Compound  Case  Method  Remark  Relative weight of the specified vibration in the band [%]
α-cristobalite SiO2(101) slab bearing 4.9 single silanols (≡Si-OH) per square nanometer of surface  band of the skeletal bend at N bonded to two C, Hf and Si (one mode per cell) at the reacting site after the step Hf-O-H* + SiH(NMe2)3 → Hf-O-SiH(NMe2)2* + HNMe2 (earlier: HfCl4 binds at O-H and loses Cl as HCl, then H2O replaces the grafted group's Cl with OH, releasing HCl (three times)), A_cell = 1.6 nm²  r2SCAN+rVV10  the product may have lower forms  56